Li5H4F in No. 12
functional: hybrid DFT (HSE06)
cell parameter a: 9.397 Å
lattice constant b: 2.827 Å
lattice parameter c: 6.939 Å
theoretical density: 1.196 g cm⁻³
mean nearest-neighbor separation: 1.986 Å
angle β between the conventional lattice vectors a and c: 119.5 °

WMoNaK3O8 in No. 156, [11-20] axis strained uniaxially by -0.5%
functional: hybrid DFT (HSE06)
cell parameter a: 6.096 Å
lattice parameter c: 7.686 Å
theoretical density: 3.692 g cm⁻³
mean nearest-neighbor separation: 2.003 Å
minimum first-shell distance around Mo: 1.744 Å
longest Mo bond length in the first coordination shell: 1.761 Å

Sn2HfS5Se in No. 8, [001] axis strained uniaxially by -4.5%
functional: r²SCAN+D3(BJ)
cell parameter a: 13.89 Å
lattice constant b: 3.680 Å
lattice parameter c: 8.408 Å
theoretical density: 5.218 g cm⁻³
mean nearest-neighbor separation: 2.556 Å
minimum first-shell distance around S: 2.526 Å

Y3Ru2In in P4/mmm, +2% biaxial strain in the (110) plane
functional: DFT (r2SCAN)
cell parameter a: 3.469 Å
lattice parameter c: 11.18 Å
theoretical density: 7.211 g cm⁻³
mean nearest-neighbor separation: 2.966 Å
minimum first-shell distance around Y: 2.880 Å
longest Y bond length in the first coordination shell: 3.469 Å

PbMg2SiSb4 in No. 82
functional: DFT (r2SCAN)
cell parameter a: 6.491 Å
lattice parameter c: 12.62 Å
theoretical density: 4.816 g cm⁻³
mean nearest-neighbor separation: 2.688 Å
minimum first-shell distance around Si: 2.587 Å
longest Si bond length in the first coordination shell: 2.587 Å

Nb4TiTaSi4 in No. 83
functional: DFT (r2SCAN)
cell parameter a: 6.686 Å
lattice parameter c: 3.501 Å
theoretical density: 7.563 g cm⁻³
mean nearest-neighbor separation: 2.521 Å
minimum first-shell distance around Si: 2.408 Å
longest Si bond length in the first coordination shell: 2.688 Å

Al2CS in No. 115
functional: DFT (r2SCAN)
cell parameter a: 3.440 Å
lattice parameter c: 5.124 Å
theoretical density: 2.684 g cm⁻³
mean nearest-neighbor separation: 2.066 Å

InGaSe2 in P3m1, at 2 GPa
functional: HSE06+D3
cell parameter a: 3.838 Å
lattice parameter c: 16.02 Å
theoretical density: 5.565 g cm⁻³
mean nearest-neighbor separation: 2.533 Å
minimum first-shell distance around Ga: 2.475 Å
longest Ga bond length in the first coordination shell: 2.598 Å

Mo2NbHfN4 in No. 156
functional: DFT (r2SCAN)
cell parameter a: 2.969 Å
lattice parameter c: 11.07 Å
theoretical density: 10.21 g cm⁻³
mean nearest-neighbor separation: 2.169 Å

PtNa2Se2 in No. 36, [010] axis strained uniaxially by +2.4%
functional: hybrid DFT (HSE06)
cell parameter a: 3.695 Å
lattice constant b: 11.07 Å
lattice parameter c: 11.24 Å
theoretical density: 5.763 g cm⁻³
mean nearest-neighbor separation: 2.680 Å
minimum first-shell distance around Pt: 2.470 Å

NbTiPb2O6 in No. 123, (001) biaxial strain, ε = +2%
functional: DFT (r2SCAN)
cell parameter a: 4.082 Å
lattice parameter c: 7.890 Å
theoretical density: 8.226 g cm⁻³
mean nearest-neighbor separation: 2.149 Å
minimum first-shell distance around Nb: 1.992 Å
longest Nb bond length in the first coordination shell: 2.041 Å

Sn2Au2Ba in No. 139
functional: DFT (r2SCAN)
cell parameter a: 4.781 Å
lattice parameter c: 11.61 Å
theoretical density: 9.619 g cm⁻³
mean nearest-neighbor separation: 2.981 Å
minimum first-shell distance around Sn: 2.823 Å
longest Sn bond length in the first coordination shell: 2.823 Å

Sb2Te5 in C2/m
functional: rVV10
remark: doubtful
cell parameter a: 15.14 Å

Rh5Ti in No. 65, [001] axis strained uniaxially by +1%
functional: DFT (r2SCAN)
cell parameter a: 3.789 Å
lattice constant b: 11.46 Å
lattice parameter c: 3.852 Å
theoretical density: 11.16 g cm⁻³
mean nearest-neighbor separation: 2.674 Å
minimum first-shell distance around Ti: 2.667 Å

wurtzite AlSb, (0001) biaxial strain, ε = +0.75%
functional: DFT (r2SCAN)
cell parameter a: 4.392 Å
lattice parameter c: 7.160 Å
theoretical density: 4.130 g cm⁻³
mean nearest-neighbor separation: 2.688 Å
minimum first-shell distance around Sb: 2.688 Å
longest Sb bond length in the first coordination shell: 2.688 Å
measured: unstrained AlSb (cubic, F-43m): density 4.26 g/cm³ (298 K)

Ag2RbCl3 in No. 71
functional: DFT (r2SCAN)
cell parameter a: 4.205 Å
lattice constant b: 5.532 Å
lattice parameter c: 13.79 Å
theoretical density: 4.220 g cm⁻³
mean nearest-neighbor separation: 2.749 Å

Zr2SiAsTe2 in No. 115, (001) biaxial strain, ε = +2.25%
functional: r²SCAN+D3(BJ)
cell parameter a: 3.812 Å
lattice parameter c: 9.688 Å
theoretical density: 6.378 g cm⁻³
mean nearest-neighbor separation: 2.831 Å
minimum first-shell distance around Zr: 2.800 Å
longest Zr bond length in the first coordination shell: 2.998 Å

SrBi2S6 in P-31m, +2% uniaxial strain along [1-100]
functional: DFT (r2SCAN)
cell parameter a: 6.755 Å
lattice parameter c: 6.548 Å
theoretical density: 4.559 g cm⁻³
mean nearest-neighbor separation: 2.661 Å
minimum first-shell distance around S: 2.608 Å
longest S bond length in the first coordination shell: 2.639 Å

InY2P in No. 12
functional: DFT-PBEsol
cell parameter a: 6.677 Å
lattice constant b: 3.855 Å
lattice parameter c: 8.165 Å
theoretical density: 5.316 g cm⁻³
mean nearest-neighbor separation: 2.858 Å
mean nearest-neighbour (NN) distance of indium for a coordination number of 6: 3.227 Å

ScInN2 in R-3m, at 2 GPa
functional: DFT-PBEsol
cell parameter a: 3.236 Å
lattice parameter c: 15.48 Å
theoretical density: 6.663 g cm⁻³
mean nearest-neighbor separation: 2.252 Å
minimum first-shell distance around N: 2.234 Å
longest N bond length in the first coordination shell: 2.309 Å

Al5P2As3 in No. 119, (110) biaxial strain, ε = +1%
functional: DFT (r2SCAN)
cell parameter a: 3.961 Å
lattice parameter c: 28.23 Å
theoretical density: 3.162 g cm⁻³
mean nearest-neighbor separation: 2.427 Å
minimum first-shell distance around Al: 2.399 Å
longest Al bond length in the first coordination shell: 2.455 Å

AlAg2Gd3 in No. 123
functional: DFT-PBEsol
cell parameter a: 3.596 Å
lattice parameter c: 10.85 Å
theoretical density: 8.459 g cm⁻³
mean nearest-neighbor separation: 3.112 Å
mean nearest-neighbour (NN) distance of gadolinium for a coordination number of 8: 3.120 Å

ScPd2In2 in P-3m1
functional: DFT (r2SCAN)
cell parameter a: 4.579 Å
lattice parameter c: 5.481 Å
theoretical density: 8.134 g cm⁻³
mean nearest-neighbor separation: 2.731 Å

B4P3Sb in No. 156, [1-100] axis strained uniaxially by +0.5%
functional: DFT (r2SCAN)
cell parameter a: 3.333 Å
lattice parameter c: 11.05 Å
theoretical density: 4.038 g cm⁻³
mean nearest-neighbor separation: 1.997 Å
minimum first-shell distance around Sb: 2.131 Å
longest Sb bond length in the first coordination shell: 2.289 Å

Zn3MgO4 in No. 115, (001) biaxial strain, ε = +3%
functional: DFT (r2SCAN)
cell parameter a: 3.329 Å
lattice parameter c: 8.615 Å
theoretical density: 4.947 g cm⁻³
mean nearest-neighbor separation: 1.980 Å
minimum first-shell distance around O: 1.970 Å
longest O bond length in the first coordination shell: 1.987 Å

AlGa2PAs2 in No. 119, (001) biaxial strain, ε = +0.8%
functional: DFT (r2SCAN)
cell parameter a: 3.991 Å
lattice parameter c: 16.66 Å
theoretical density: 4.345 g cm⁻³
mean nearest-neighbor separation: 2.421 Å
minimum first-shell distance around As: 2.448 Å
longest As bond length in the first coordination shell: 2.452 Å

IrNaK2F6 in No. 225
functional: hybrid DFT (HSE06)
cell parameter a: 8.466 Å
theoretical density: 4.459 g cm⁻³
mean nearest-neighbor separation: 2.228 Å

Al2Ag2Mg in No. 12, pressure: 3 GPa
functional: DFT (r2SCAN)
cell parameter a: 13.13 Å
lattice constant b: 4.424 Å
lattice parameter c: 2.969 Å
theoretical density: 5.798 g cm⁻³
mean nearest-neighbor separation: 2.698 Å
minimum first-shell distance around Ag: 2.630 Å

Cd5SSeTe3 in No. 160
functional: hybrid DFT (HSE06)
cell parameter a: 4.484 Å
lattice parameter c: 55.05 Å
theoretical density: 5.487 g cm⁻³
mean nearest-neighbor separation: 2.698 Å

Mg2SeTe in No. 160, (0001) biaxial strain, ε = -1.2%
functional: DFT (r2SCAN)
cell parameter a: 4.326 Å
lattice parameter c: 21.72 Å
theoretical density: 3.611 g cm⁻³
mean nearest-neighbor separation: 2.622 Å
minimum first-shell distance around Te: 2.731 Å
longest Te bond length in the first coordination shell: 2.787 Å

Pt2ZrS2Te4 in No. 156
functional: r²SCAN+rVV10
cell parameter a: 3.842 Å
lattice parameter c: 17.03 Å
theoretical density: 8.053 g cm⁻³
mean nearest-neighbor separation: 2.668 Å
minimum first-shell distance around Zr: 2.882 Å
longest Zr bond length in the first coordination shell: 2.882 Å

Au4MnHf in No. 123, pressure: 16 GPa
functional: DFT (r2SCAN)
cell parameter a: 3.377 Å
lattice parameter c: 8.534 Å
theoretical density: 17.42 g cm⁻³
mean nearest-neighbor separation: 2.761 Å
minimum first-shell distance around Hf: 2.798 Å
longest Hf bond length in the first coordination shell: 2.909 Å